Computed values

formula & symmetry & system & functional & result \\
\hline
orthorhombic CaB$_{2}$O$_{4}$ & Cccm, no. 66 & - & hybrid DFT (HSE06) & theoretical E$_{g}$^dir 7.455 eV; median energy of optical transitions 15.65 eV \\
rhombohedral ZrPbN$_{2}$ & R$\bar{3}$m, no. 166 & keeping the CaZrN$_{2}$ lattice & HISS & theoretical E$_{g}$^dir 2.088 eV \\